First-principles data

PBEsol ΔSCF on r2SCAN+rVV10 geometries gives a surface In atom (bonded to 5 O; 1.5 Å below the adsorbate-free surface's top heavy atom) beside the adsorbed product of the step O-H* + InMe3 → O-InMe2* + CH4 on hydroxyl-terminated bixbyite In2O3(111) with 3.4 bridging OH groups per square nanometer (θ = 0.56 nm⁻²) (remark: its lab check passed, but had no case like this; the product may have lower forms) an In 3d5/2 BE shift from the substrate signal of 0.48 eV.